Compound & Space group & Case & Method & Remark & Result & lab value \\
\hline
tetragonal Al1 Bi1 Pd4 Y4 & P4/m & - & WC & doubtful: it includes the strain energy of another functional's geometry & enthalpy of formation -0.88 eV atom⁻¹ & - \\
K$_{2}$VCrF$_{8}$ & P2/c & - & PBE+U & - & highest spin magnetic moment among all atomic sites 2.910 Bohr magnetons & - \\
GdRhC$_{2}$ & P4$_{1}$ & - & PBE+U & - & cell parameter a 3.841 Å; c lattice constant 15.36 Å & - \\
CdSn$_{3}$O$_{4}$ & Pmm2 & - & PBE+D3 & - & enthalpy of formation -1.10 eV atom⁻¹ & - \\
PbSi$_{5}$C$_{4}$Ge$_{2}$ & R3 & - & HSE06@PBE & - & calculated band gap 0.75 eV & - \\
Ni$_{2}$SSe & P$\bar{6}$m2 & at p = 4.5 GPa & DFT (PBEsol) & - & atomic volume 13.4 A^3/atom & - \\
Mg$_{2}$ZnO$_{3}$ & P$\bar{6}$m2 & - & DFT (PBEsol) & - & calculated direct gap E$_{g}$,dir 2.353 eV & - \\
In$_{4}$Ga$_{2}$P$_{3}$As$_{3}$ & Cm & uniaxially strained by -2% along [001] & PET-OMat-S (machine-learned potential) & - & energy difference ΔE with respect to the unstrained lattice 1.723 meV per atom; applied uniaxial stress (σ > 0 for tension) -1.057 GPa & - \\
FeGeSi & Ima2 & ferromagnetic (001) planes stacked antiferromagnetically & DFT (PBEsol) & - & average DOS within approximately ±0.4 eV of the Fermi level 0.444 states/eV per atom; highest spin magnetic moment among all atomic sites 1.195 Bohr magnetons; E − E$_{FM}$ (reference started ferromagnetic) -16.55 meV per Fe atom & - \\
CoFe & Pm-3m & - & BLYP & - & average DOS within approximately ±0.2 eV of the Fermi level 0.733 states/eV per atom; spin polarisation of the electronic states near the Fermi level -65.71 %; highest spin magnetic moment among all atomic sites 2.716 Bohr magnetons & ordered moment = 2.9 μB (for Fe) \\
Ba$_{2}$LaAg$_{5}$Te$_{6}$ & C2/m & - & HSE06@PBE & - & calculated direct gap E$_{g}$,dir 1.883 eV & - \\
HfTi$_{3}$N$_{4}$ & C2/m & biaxially strained by -3% in the (100) plane & GFN1-xTB (tight binding) & - & atomic volume 9.0 A^3/atom & - \\
germanium monosulfide & - & sheet & DFT (PBEsol) & - & average nearest-neighbor distance ⟨d$_{NN}$⟩ 2.375 Å; height difference Δz between the highest and lowest atoms 2.414 Å; cell parameter a 3.743 Å; S-site bond length averaged over the 3 nearest neighbours 2.464 Å & - \\
Be$_{2}$RuPt & P4/mmm & sheared by +3.6% between the [100] and [001] axes & PET-OMAD-S (machine-learned potential) & - & energy difference ΔE with respect to the unstrained lattice 4.440 meV per atom; σ$_{shear}$ 3.656 GPa & - \\
Ag$_{2}$InNbO$_{5}$ & P4mm & - & DFT (PBEsol) & doubtful: it includes the strain energy of another functional's geometry & enthalpy of formation -1.20 eV atom⁻¹ & - \\
PbAl$_{2}$HfO$_{6}$ & Imm2 & - & DFT (LDA) & - & atomic volume 10.2 A^3/atom & - \\